Simulation summary

When tetragonal hafnium(IV) oxide is calculated with r2SCAN (remark: doubtful: it includes the strain energy of another functional's geometry), the ΔH_f is -3.75 eV atom⁻¹. When HfO2 (phase not stated) is measured, the formation enthalpy is -1118 kJ/mol (298 K).